{"formula": "cesium iodide", "case": "slab model of the (001) surface, approx. thickness 8 Å, Tl instead of the outermost Cs", "xc": "GGA-PBEsol", "electron affinity [eV]": 2.86}